Computed values

r2SCAN+U predicts that CeTa2VO8 [C2/m] has a volume of 13 Å³/atom.

r²SCAN gives hexagonal Y-Ni-Al compound Y6NiAl2 [P-62m, hexagonal] a magnetisation of 0.15 T and a spin polarisation at Fermi level of 53 %.

r2SCAN+U gives trigonal rubidium manganese plutonium iodide RbMn2PuI8 [P-3, trigonal] a quadrupole coupling size (Mn) of 23.3 MHz and a highest NQR line (Mn) of 6.99 MHz.

r²SCAN predicts that Zr9In2Sn [P4/mmm] has an electrons per atom (filled shells, Zr 4d) of 3.1, a band centre from the Fermi level (filled shells, Zr 4d) of -1.50 eV, an electrons per atom (filled shells, In 5s) of 1.1, a band centre from the Fermi level (filled shells, In 5s) of -6.34 eV, an electrons per atom (filled shells, In 5p) of 2.5 and a band centre from the Fermi level (filled shells, In 5p) of -2.37 eV.

r2SCAN shifted to the HSE06 gap gives Ag3RhF6 [Fmmm] a calculated onset above band gap of 0.71 eV, an onset of direct absorption at 10 per μm of 4.06 eV, a direct absorption at 589 nm of 0.00 per μm and an efficiency of an ideal solar cell 0.5 μm thick by direct absorption of 3.1 %.

r2SCAN+rVV10 predicts that rhombohedral AcBrClF [R3m, rhombohedral] has a field gradient Vzz (Cl) of -0.64 ×10²¹ V/m², a field gradient's asymmetry (Cl) of 0.00, a quadrupole coupling size (Cl) of 1.27 MHz, a highest NQR line (Cl) of 0.635 MHz, a field gradient Vzz (F) of -3.75 ×10²¹ V/m² and a field gradient's asymmetry (F) of 0.00.

r2SCAN+rVV10 predicts that CsSbCl6 [C2/c] has an elastic constant (C44) of 7.2 GPa, an elastic constant (C55) of 8.5 GPa, an elastic constant (C66) of 7.1 GPa, an elastic constant (C15) of -2.6 GPa, an elastic constant (C25) of 2.9 GPa and an elastic constant (C35) of 1.6 GPa.

r2SCAN+U predicts that rhombohedral Sr6ScCr(BO3)6 [R-3, rhombohedral] has a mean Bader basin volume (Sr) of 16.1 Å³, a mean Bader basin volume (Sc) of 8.4 Å³, a mean Bader basin volume (Cr) of 7.6 Å³, a mean Bader basin volume (B) of 1.5 Å³ and a mean Bader basin volume (O) of 14.4 Å³.

r2SCAN+rVV10 gives BiIn2GaI6 [R3] a mean Bader basin volume (Bi) of 24.7 Å³, a mean Bader basin volume (In) of 35.3 Å³, a mean Bader basin volume (Ga) of 21.9 Å³ and a mean Bader basin volume (I) of 50.6 Å³.

r²SCAN gives hexagonal calcium zinc phosphide Ca3Zn4P2 [P-62m, hexagonal] a shear modulus of 33.6 GPa, a Young's modulus of 84.9 GPa, a Poisson ratio of 0.26, a density of 4.25 g/cm³, a hydrostatic bulk modulus of 56.8 GPa and a universal anisotropy index of 1.9.

r2SCAN with spin–orbit coupling gives tetragonal barium manganese arsenide BaMn2As2 [I4/mmm, tetragonal] a magnetic anisotropy constant of 0.44 MJ/m³ and a magnetic anisotropy energy of 0.16 meV per magnetic atom.

r2SCAN+rVV10 predicts that tetragonal Te3Se [P4/mmm, tetragonal] has a states at the Fermi level per eV per atom of its element (Te 5s) of 0.029, a states at the Fermi level per eV per atom of its element (Te 5p) of 0.49 and a states at the Fermi level per eV per atom of its element (Se 4p) of 0.46.